Simulation summary

- cubic CaF2(110) on top of cubic AlAs(110): r²SCAN+rVV10 separation work 1.21 J m⁻², smallest cross-interface atomic separation 1.80 Å, interface dipole -2.63 eV
- γ-Sr2GeSe4(010)/cuprite Cu2O(110) interface: r²SCAN+rVV10 with HSE06 band edges E_v(film) - E_v(substrate) -1.04 eV, E_c(film) - E_c(substrate) -0.354 eV
- tetragonal AlInP2(100) [zincblende (110)]/B1 MgO(100) interface, lattice match 2: r²SCAN+rVV10 with HSE06 band edges E_v(film) - E_v(substrate) 1.70 eV, E_c(film) - E_c(substrate) -2.81 eV
- tetragonal CaO2(001) on top of cubic Si(110), lattice match 2: r²SCAN+rVV10 separation work 5.46 J m⁻², smallest cross-interface atomic separation 1.57 Å, interface dipole 0.352 eV
- Pd(001) on LaGaO3(120) (orthorhombic perovskite structure): r²SCAN+rVV10 equilibrium interfacial distance d_0 1.61 Å
- Ta(110)/Ta-ended ε-Fe2N-type Ta2N(10−11): r²SCAN+rVV10 ideal work of separation (W_sep) 4.63 J m⁻², interfacial work of adhesion (bounded above by 2γ of the metal) 4.63 J m⁻², contact angle (CA) 51.7 deg, equilibrium interfacial distance d_0 1.77 Å
- Al3Ba on an a-SiO2 substrate: r²SCAN with HSE06 band edges (remark: a learned potential made the glass; doubtful) p-SBH 6.27 eV
- rhombohedral NaHoS2(0001)/trigonal SnSe2(0001) interface: r²SCAN+rVV10 with HSE06 band edges (remark: 4f levels left out) E_v(film) - E_v(substrate) 0.775 eV, E_c(film) - E_c(substrate) 2.62 eV
- F-43m AlSb(100) on I4/mcm SrS2(112), fit 2: r²SCAN+rVV10 separation work 0.683 J m⁻², smallest cross-interface atomic separation 2.35 Å, interface dipole 1.68 eV
- F-43m SiC(110) on P42/mnm GeO2(110): r²SCAN+rVV10 with HSE06 band edges E_v(film) - E_v(substrate) 1.95 eV, E_c(film) - E_c(substrate) 0.426 eV
- face-centered cubic Ag(100) on top of tetragonal Ba2Nb5O9(001): r²SCAN+rVV10 separation work 1.18 J m⁻², smallest cross-interface atomic separation 2.53 Å, work function difference (film minus the substrate) 1.27 eV
- tetragonal TiAl(001) on top of hexagonal MoS2(0001), lattice match 2: r²SCAN+rVV10 (remark: this method failed a lab check: work of separation) separation work 2.61 J m⁻²